Simulation summary

| formula | system | theory | remark | lowest unoccupied level of the slab (after the step, with any gaseous product gone, relative to vacuum) [eV] |
|---|---|---|---|---|
| (111)-oriented silicon in which every top surface atom carries one H atom | etch step (*Si)GeI3 → *SiI + GeI2(g) (GeI2 leaving), in-plane cell area of 1.15 nm² | HSE06-D3(BJ)//r2SCAN+rVV10 | its k-points omit Γ, so the gap may be too wide | -3.63 |